We ran WC on SnSiS<sub>3</sub> (space group R3c, no. 161) and found that its hole mass (harmonic mean over directions) is 0.341 m_e.
We ran PBE on Si substituting for Ga in YGaAlN3 (space group Cm) (1 in 6) and found that its theoretical widest gap near the Fermi level is 2.064 eV and its theoretical gap between filled and empty levels is 0.000 eV.
We ran SevenNet-0+D3(BJ) (machine-learned potential) on the S<sub>Se</sub> defect (next to 3 Bi) in MnBi<sub>2</sub>Se<sub>2</sub>Te<sub>2</sub> (space group P1, no. 1) (substituted fraction x = 1/8) and found that its substitution energy is 0.03 eV.
When Hf2Zr2C3 (space group R3m) is calculated with WC, the density of states within about 0.4 eV of the Fermi level is 0.369 states/eV per atom.
We ran PBE on the C<sub>i</sub><sup>×</sup> defect in AgCrTe<sub>2</sub> (space group R3m, no. 160) (28-atom cell, μ<sub>i</sub> = μ<sub>i</sub>(pure element)) and found that its formation energy is 2.86 eV.
When B substituting for Si (site 4 of 4) in SnSi4Ge5 (space group Cm) (1 in 12) is calculated with PBEsol, the lattice constant a is 6.840 Å, the lattice constant b is 3.950 Å, the lattice constant c is 16.50 Å, the mean distance from the doped site to its 4 nearest neighbours is 2.146 Å and the change in volume per atom is -2.913 %.
We ran PBE on the (100) surface of rutile VO2 (space group P42/mnm) (4.6 Å film) and found that its work function is 5.52 eV. Experimentally, VO2 (P21/c) has a work function of 4.81 eV.
We ran r2SCAN on the (110) aluminum antimonide surface (space group F-43m, no. 216) (slab thickness = 8.7 Å) and found that its electron affinity is 4.09 eV. As measured, it has an electron affinity of 3.65 eV (single crystal, (110) face, photoelectric threshold minus gap).